| Crystal | Case | Functional | Remark | Initial-state Ga 1s core-level shift (CLS) from the mean Ga binding energy in the defect-free film [eV] | Initial-state gallium 1s core-electron binding energy minus that of the same atom without the defect [eV] |
|---|---|---|---|---|---|
| In-Ga-O in the amorphous phase (In:Ga at. ratio 2:1) | Ga atom (bonded to 4 O; 3.33 Å from the defect) at interstitial H (charge -1; as H on metal; nearest metals In at 1.9 Å, In at 1.9 Å, Ga at 2.3 Å, In at 3.2 Å and Ga at 3.3 Å) | r2SCAN | not checked against measurements; a learned potential made the glass; usually not the lowest form at this charge; without the cell's charged background, about 0.2 eV higher per unit of positive charge; with the core hole its sign may differ | -0.23 | -0.14 |
| amorphous In-Ga oxide (In:Ga = 1:5) | Ga atom (bonded to 5 O; 3.69 Å from the defect) at an O vacancy (charge +2; the missing O was bonded to 3 Ga; nearest metals Ga at 1.8 Å, Ga at 1.9 Å, Ga at 3.3 Å, Ga at 3.5 Å and Ga at 3.6 Å) | r2SCAN | not checked against measurements; a learned potential made the glass; includes a lasting rearrangement of the glass; without the cell's charged background, about 0.2 eV higher per unit of positive charge; with the core hole its sign may differ | 0.21 | -0.03 |
| amorphous Ga-Zn oxide (Ga:Zn = 2:1) | Ga atom (bonded to 4 O; 3.42 Å from the defect) at an O vacancy holding one H (charge +1; as H on metal; the missing O was bonded to 2 Ga and 1 Zn; nearest metals Ga at 2.1 Å, Zn at 2.4 Å, Ga at 2.5 Å, Ga at 2.6 Å and Zn at 3.2 Å) | r2SCAN | not checked against measurements; a learned potential made the glass; without the cell's charged background, about 0.2 eV higher per unit of positive charge; with the core hole its sign may differ | 0.20 | 0.08 |
| In-Ga-O in the amorphous phase (In:Ga at. ratio 1:1) | Ga atom (bonded to 4 O; 3.95 Å from the defect) at an O vacancy (charge +2; the missing O was bonded to 1 In and 2 Ga; nearest metals Ga at 1.8 Å, In at 1.9 Å, Ga at 2.9 Å, Ga at 3.2 Å and In at 3.7 Å) | r2SCAN | not checked against measurements; a learned potential made the glass; without the cell's charged background, about 0.2 eV higher per unit of positive charge; with the core hole its sign may differ | -0.18 | -0.42 |
| amorphous Ga2O3 | Ga atom (bonded to 5 O; to 4 O without the defect; 3.72 Å from the defect) at an O vacancy holding one H (charge +1; as H on metal; the missing O was bonded to 3 Ga; nearest metals Ga at 1.7 Å, Ga at 2.1 Å, Ga at 2.3 Å, Ga at 3.3 Å and Ga at 3.3 Å) | r2SCAN | not checked against measurements; a learned potential made the glass; without the cell's charged background, about 0.2 eV higher per unit of positive charge; with the core hole its sign may differ | 0.14 | -0.01 |
| a-In–Ga–Zn–O with cation ratio In:Ga:Zn = 1:4:1 | Ga atom (bonded to 4 O; 3.78 Å from the defect) at an O vacancy (charge 0; the missing O was bonded to 2 Ga and 1 Zn; nearest metals Zn at 1.3 Å, Ga at 1.5 Å, Ga at 2.9 Å, Ga at 3.2 Å and Ga at 3.3 Å) | r2SCAN | not checked against measurements; a learned potential made the glass; with the core hole its sign may differ | 0.42 | -0.04 |
| a-In–Ga–Zn–O with cation ratio In:Ga:Zn = 2:3:1 | Ga atom (bonded to 4 O; 3.20 Å from the defect) at interstitial H (charge -1; as a hydroxyl; nearest metals Zn at 2.3 Å, Ga at 2.5 Å, In at 2.7 Å, In at 3.0 Å and Ga at 3.1 Å) | r2SCAN | not checked against measurements; a learned potential made the glass; it may ionize in a larger cell; metals trap two of the electrons, and in HSE06 such forms are almost never as stable as charge +1; includes a lasting rearrangement of the glass; without the cell's charged background, about 0.2 eV higher per unit of positive charge; with the core hole its sign may differ | -0.54 | 0.05 |
| amorphous In-Ga-Zn oxide (In:Ga:Zn = 1:3:2) | Ga atom (bonded to 4 O; 3.58 Å from the defect) at an O vacancy (charge +2; the missing O was bonded to 2 Ga; nearest metals Ga at 1.6 Å, Ga at 2.7 Å, Zn at 2.8 Å, Ga at 3.1 Å and In at 3.5 Å) | r2SCAN | not checked against measurements; a learned potential made the glass; includes a lasting rearrangement of the glass; without the cell's charged background, about 0.2 eV higher per unit of positive charge; with the core hole its sign may differ | 0.18 | 0.13 |
| In-Ga-O in the amorphous phase (In:Ga at. ratio 1:2) | Ga atom (bonded to 5 O; 3.90 Å from the defect) at interstitial H (charge -1; as H on metal; nearest metals In at 1.8 Å, Ga at 1.9 Å, Ga at 2.6 Å, In at 2.7 Å and Ga at 3.2 Å) | r2SCAN | not checked against measurements; a learned potential made the glass; usually not the lowest form at this charge; without the cell's charged background, about 0.2 eV higher per unit of positive charge; with the core hole its sign may differ | -0.40 | -0.05 |
| amorphous InGaZnO4 | Ga atom (bonded to 4 O; to 5 O without the defect; 3.77 Å from the defect) at an O vacancy with one H 2.7 Å away (charge -1; as H on metal; the missing O was bonded to 1 In and 3 Zn; the metals nearest to the vacant site are In at 1.4 Å, Zn at 2.2 Å, Zn at 2.4 Å, Zn at 3.0 Å and In at 3.2 Å) | r2SCAN | not checked against measurements; a learned potential made the glass; metals trap two of the electrons, and in HSE06 such forms are almost never as stable as charge +1; includes a lasting rearrangement of the glass; without the cell's charged background, about 0.2 eV higher per unit of positive charge; with the core hole its sign may differ | 0.53 | 0.13 |
| a-In–Ga–Zn–O with cation ratio In:Ga:Zn = 4:1:1 | Ga atom (bonded to 4 O; 3.96 Å from the defect) at an O vacancy holding one H (charge -1; as H on metal; the missing O was bonded to 4 In; nearest metals In at 1.8 Å, In at 2.1 Å, In at 2.5 Å, In at 2.5 Å and Ga at 3.4 Å) | r2SCAN | not checked against measurements; a learned potential made the glass; it may ionize in a larger cell; metals trap two of the electrons, and in HSE06 such forms are almost never as stable as charge +1; without the cell's charged background, about 0.2 eV higher per unit of positive charge; with the core hole its sign may differ | -0.15 | -0.03 |
| amorphous In-Ga-Zn oxide (In:Ga:Zn = 1:3:6) | Ga atom (with a share of the trapped electrons; neighbours O at 1.91, 1.93 and 1.96 Å; nearest metal Zn at 2.55 Å; 1.65 Å from the defect) at an O vacancy with one H 2.5 Å away (charge -1; as H on metal; the missing O was bonded to 1 Ga and 2 Zn; the metals nearest to the vacant site are Zn at 1.3 Å, Ga at 1.7 Å, Ga at 2.8 Å, Zn at 2.9 Å and Zn at 3.4 Å) | r2SCAN | not checked against measurements; a learned potential made the glass; metals trap two of the electrons, and in HSE06 such forms are almost never as stable as charge +1; without the cell's charged background, about 0.2 eV higher per unit of positive charge; with the core hole its sign may differ | 0.00 | 0.60 |
| a-In–Ga–Zn–O with cation ratio In:Ga:Zn = 2:1:1 | Ga atom (with a share of the trapped electrons; neighbours O at 1.84, 1.87 and 1.90 Å; nearest metal In at 2.65 Å; 1.56 Å from the defect) at an O vacancy with one H 2.6 Å away (charge -1; as H on metal; the missing O was bonded to 1 In, 1 Ga and 2 Zn; the metals nearest to the vacant site are Ga at 1.6 Å, In at 1.7 Å, Zn at 2.2 Å, Zn at 2.3 Å and Zn at 3.6 Å) | r2SCAN | not checked against measurements; a learned potential made the glass; metals trap two of the electrons, and in HSE06 such forms are almost never as stable as charge +1; without the cell's charged background, about 0.2 eV higher per unit of positive charge; with the core hole its sign may differ | 0.00 | 0.07 |
| amorphous Ga-Zn oxide (Ga:Zn = 1:1) | Ga atom (bonded to 5 O; 3.95 Å from the defect) at an O vacancy holding one H (charge +1; as H on metal; the missing O was bonded to 1 Ga and 3 Zn; nearest metals Zn at 2.0 Å, Zn at 2.0 Å, Ga at 2.1 Å, Zn at 2.1 Å and Ga at 3.2 Å) | r2SCAN | not checked against measurements; a learned potential made the glass; without the cell's charged background, about 0.2 eV higher per unit of positive charge; with the core hole its sign may differ | -0.24 | -0.10 |
| amorphous Ga-Zn oxide (Ga:Zn = 1:2) | Ga atom (bonded to 4 O; 3.84 Å from the defect) at an O vacancy (charge 0; the missing O was bonded to 1 Ga and 3 Zn; nearest metals Zn at 1.5 Å, Ga at 1.7 Å, Zn at 2.2 Å, Zn at 2.2 Å and Zn at 3.3 Å) | r2SCAN | not checked against measurements; a learned potential made the glass; with the core hole its sign may differ | -0.13 | 0.00 |
| Ga-Zn-O in the amorphous phase (Ga:Zn at. ratio 5:1) | Ga atom (bonded to 5 O; 2.66 Å from the defect) at interstitial H (charge +1; as a hydroxyl; nearest metals Ga at 2.3 Å, Ga at 2.4 Å, Ga at 2.7 Å, Ga at 2.9 Å and Ga at 3.1 Å) | r2SCAN | not checked against measurements; a learned potential made the glass; without the cell's charged background, about 0.2 eV higher per unit of positive charge; with the core hole its sign may differ | 0.17 | 0.14 |